[DFT (r2SCAN)] SrAuSi3 (I4mm), Ag atom occupying an Au lattice site, site fraction 1/5: DOS within ~0.4 eV of E_F = 0.244 states/eV per atom
[DFT (PBE)] Pd5NiTe6 (P-3m1), Bi substituting for Te (site 2 of 3), 5.56% Bi: DOS within ~0.4 eV of E_F = 0.559 states/eV per atom
[DFT (PBE)] Fe6Co4NiPt (C2/m): DOS within ~0.4 eV of E_F = 0.916 states/eV per atom, spin polarization near E_F = -59.25 %, largest atomic spin magnetic moment = 2.717 Bohr magnetons
[DFT (r2SCAN)] Ta2Nb2AsP3 (C2), Hf atom occupying a Nb lattice site (site 1 of 2), 12.5% Hf substitution: DOS within ~0.4 eV of E_F = 0.222 states/eV per atom
[rev-vdW-DF2] TaMo3S8 (P-6m2), Cl atom occupying a S lattice site (site 1 of 4), site fraction 1/24 (remark: doubtful): DOS within ~0.4 eV of E_F = 0.134 states/eV per atom
[DFT (PBE)] Li4AgCuBi2 (R3m), neutral Cu vacancy, periodic cell with 32 atoms: DOS within ~0.4 eV of E_F = 0.106 states/eV per atom
[rev-vdW-DF2] Hf5N5O2 (C2/m): DOS within ~0.4 eV of E_F = 0.113 states/eV per atom
[r2SCAN+rVV10] BaAl4 (I4/mmm): DOS within ~0.4 eV of E_F = 0.255 states/eV per atom
[r2SCAN+SOC] La5Sb3 (P63/mcm): DOS within ~0.4 eV of E_F = 0.935 states/eV per atom
[DFT (PBEsol)] Nb2Mo2CN3 (P3m1), neutral C-on-N antisite (site 2 of 3), periodic cell with 32 atoms: DOS within ~0.4 eV of E_F = 0.277 states/eV per atom
[DFT (PBE)] Sr3Hg2 (P4/mbm): DOS within ~0.4 eV of E_F = 0.866 states/eV per atom
[DFT (r2SCAN)] permingeatite (Cu3SbSe4), neutral Cu-on-Sb antisite, periodic cell with 32 atoms: DOS within ~0.4 eV of E_F = 0.481 states/eV per atom
[DFT (PBE)] Ti2PtNiSi4 (Pm), Bi substituting for Si (site 2 of 4), 25% Bi: DOS within ~0.4 eV of E_F = 0.692 states/eV per atom
[DFT (PBEsol)] SnSb2S2Te2 (R-3m), Ag atom occupying a Sn lattice site, 14.3% Ag substitution: DOS within ~0.4 eV of E_F = 0.302 states/eV per atom
[rSCAN] Ta2Nb2MoWP6 (Amm2): DOS within ~0.4 eV of E_F = 0.336 states/eV per atom
[DFT (PBE)] TiWTaC3 (Imm2): DOS within ~0.4 eV of E_F = 0.354 states/eV per atom
[DFT-LDA] Hg (P6/mmm), neutral O interstitial, 27-atom cell: DOS within ~0.4 eV of E_F = 0.285 states/eV per atom
[DFT (PBEsol)] In2NAs (P3m1), Cd atom occupying an In lattice site (4-fold site), 25% Cd substitution: DOS within ~0.4 eV of E_F = 0.228 states/eV per atom
[LAK] LaMnSi2 (Cmcm), neutral La vacancy, periodic cell with 32 atoms: DOS within ~0.4 eV of E_F = 0.505 states/eV per atom, spin polarization near E_F = -12.81 %, net spin magnetization integrated over the cell = 24.19 Bohr magnetons, largest atomic spin magnetic moment = 3.267 Bohr magnetons
[DFT (PBE)] TiNbN2 (Pmm2): DOS within ~0.4 eV of E_F = 0.573 states/eV per atom, Hill-averaged shear modulus G_H = 172.3 GPa, E_VRH = 428.5 GPa, VRH Poisson's ratio = 0.243
[r2SCAN+rVV10] BaPbRuSnO6 (I-4): DOS within ~0.4 eV of E_F = 0.221 states/eV per atom, spin polarization near E_F = -85.93 %, largest atomic spin magnetic moment = 1.472 Bohr magnetons
[vdW-DF-C09] NbWSe3Te (Pm): DOS within ~0.4 eV of E_F = 0.431 states/eV per atom
[DFT (PBE)] Ta4C3Si (P63/mmc): DOS within ~0.4 eV of E_F = 0.363 states/eV per atom
[revPBE] InGa2Bi3 (P3m1), neutral Li interstitial, 24-atom cell: DOS within ~0.4 eV of E_F = 0.142 states/eV per atom
[DFT (r2SCAN)] PdSeS (P213): DOS within ~0.4 eV of E_F = 0.545 states/eV per atom
[DFT (PBE)] PdAgCu2 (P4/mmm), neutral Cu-on-Ag antisite, periodic cell with 32 atoms: DOS within ~0.4 eV of E_F = 0.310 states/eV per atom
[GFN1-xTB (tight binding)] thiospinel LiTi2S4, neutral Ti vacancy, periodic cell with 28 atoms: DOS within ~0.4 eV of E_F = 0.471 states/eV per atom
[DFT (PBEsol)] Ge2Si3C3Sn2 (Cm): DOS within ~0.4 eV of E_F = 0.095 states/eV per atom
[DFT (PBEsol)] molybdenum monoboride (MoB) (C2/c), W atom occupying a Mo lattice site, site fraction 1/14: DOS within ~0.4 eV of E_F = 0.429 states/eV per atom
[MS2] LaPd2Sb2 (P4/nmm), Li substituting for Pd (4-fold site), 25% Li (remark: doubtful: the average over energy may be far from the value at the Fermi level itself, and can even change the other way): DOS within ~0.4 eV of E_F = 0.363 states/eV per atom
[DFT (PBE)] Ni2CuAl3 (Cmmm): DOS within ~0.4 eV of E_F = 0.300 states/eV per atom
[DFT-LDA] Fe2PtPd (Cmmm), Au atom occupying a Pd lattice site, 25% Au substitution: DOS within ~0.4 eV of E_F = 0.794 states/eV per atom, spin polarization near E_F = -51.16 %, net spin magnetization integrated over the cell = 25.63 Bohr magnetons, largest atomic spin magnetic moment = 2.826 Bohr magnetons